First-principles data

crystal  space group  theory  result  measured
hexagonal BTO  P63/mmc, hexagonal  HSE06 hybrid DFT  calculated minimum vertical gap between the valence and conduction bands 3.36 eV; calculated fundamental gap including spin–orbit effects 3.36 eV; D_calc 5.92 g/cc; decomposition energy (negative if stable) 5 meV/atom  density 5.806 g/cm³ (hexagonal); BaTiO3 (perovskite, P4mm): band gap 3.3 eV (approximate); BaTiO3 (tetragonal, P4mm): smallest direct gap 3.13 eV (single crystal, 298 K, from k^2 extrapolation, optical absorption edge)
Ca2SnAsS6O24  R3, rhombohedral  r²SCANh  calculated minimum vertical gap between the valence and conduction bands 2.70 eV; D_calc 2.88 g/cc  -
CuSi2P3  Cmc21, orthorhombic  HSE06 hybrid DFT  calculated minimum vertical gap between the valence and conduction bands 1.67 eV  -
Zn2AlO3F  P41, tetragonal  HSE06 hybrid DFT  calculated minimum vertical gap between the valence and conduction bands 4.13 eV  -